Calculated properties

formula & system & method & remark & net Bader charge of the chlorine atom in the ground state [e] & final-state Bader charge of Cl, including the core-hole charge [e] & number of electrons gained by the adsorbate on core-hole formation from Bader analysis, which overestimates the charge transfer \\
\hline
(-111)-oriented monoclinic HfO2 after surface hydroxylation (2.3 × 10¹⁴ terminal and 2.3 × 10¹⁴ bridging OH groups/cm²) & Cl atom (in CH3Cl2Si; bonded to Si, and to Hf of the surface) of reacted SiMeCl3 (split into CH3Cl2Si (on Hf and O) and Cl (on Hf)), adsorbate coverage of 0.76 per nm² & r2SCAN on r2SCAN+rVV10 geometries & other products may be lower & -0.76 & -0.02 & 0.16 \\